Calculated properties

According to DFT-PBE, a neutral Na vacancy in Na3SbO3 [I-43m] (28-atom cell) has a theoretical max. energy gap near E_F of 2.663 eV and a theoretical occupied-unoccupied gap of 0.062 eV.

At the DFT-PBEsol level, the (010) surface plane of TaW [Cmm2] (t_film = 4.6 Å) shows a surface energy per unit area of 3.06 J/m^2.